Computed values

CrMnAs (P4/nmm), vanadium at the Mn position, 1 of 8 replaced by r2SCAN (remark: doubtful: it includes the strain energy of another functional's geometry) → energy of substitution -0.1 eV
Mg2GeO4 (Fd-3m), point defect Ag_Mg, 1 of 16 replaced by PET-OMat-S (machine-learned potential) → energy of substitution 6.5 eV
Ga5AlSb6 (Pm), point defect Te_Sb (site 5 of 6), 1 of 12 replaced by optB88-vdW (remark: doubtful: it includes the strain energy of another functional's geometry) → energy of substitution 0.0 eV
GaPO2S2 (P1), point defect Te_S (site 1 of 2), 1 of 12 replaced by PET-OMat-S (machine-learned potential) → energy of substitution 1.0 eV
MgZn2S3 (Cm), Cd substituting for Zn, 1 in 10 by HSE06 (remark: doubtful: it includes the strain energy of another functional's geometry) → energy of substitution 0.5 eV
BaLaPd2Ga2 (P-3m1), Co substituting for Pd, 1 in 8 by PBEsol → energy of substitution 1.4 eV
Hf3ZrS7Se (Pm), point defect Pt_Hf (site 2 of 3), 1 of 6 replaced by SevenNet-l3i5+D3(BJ) (machine-learned potential) → energy of substitution 4.4 eV
ZrGe2N4 (R3m), Al substituting for Ge (3-fold site), 1 in 8 by LDA (remark: doubtful: it includes the strain energy of another functional's geometry) → energy of substitution -1.4 eV
BiO2 (P-1), point defect Ru_Bi (6-fold site), 1 of 12 replaced by r2SCAN → energy of substitution -0.3 eV
Pt2NiGa (P4/mmm), point defect Cu_Pt, 1 of 16 replaced by r2SCAN → energy of substitution 0.4 eV
Pt5Al3 (Pbam), Ir substituting for Pt (next to 5 Al and 7 Pt), 1 in 20 by HSE06 (remark: doubtful: it includes the strain energy of another functional's geometry) → energy of substitution 0.4 eV
ScGeTaO6 (P42nm), point defect Hf_Sc, 1 of 4 replaced by SevenNet-l3i5 (machine-learned potential) → energy of substitution 0.3 eV
Y3Sc2InN6 (Cm), point defect Pb_Y (site 2 of 3), 1 of 6 replaced by LDA (remark: doubtful: it includes the strain energy of another functional's geometry) → energy of substitution 6.1 eV
Ba3Sn5 (Cmcm), point defect Ca_Ba (10-fold site), 1 of 12 replaced by optPBE-vdW (remark: doubtful: it includes the strain energy of another functional's geometry) → energy of substitution 0.7 eV
CuGaSiSe4 (I-4), point defect Zn_Ga, 1 of 5 replaced by HSE06 (remark: doubtful: it includes the strain energy of another functional's geometry) → energy of substitution 1.1 eV
TiWMn4 (F-43m), Zr substituting for Ti, 1 in 4 by BLYP (remark: doubtful: it includes the strain energy of another functional's geometry) → energy of substitution 0.5 eV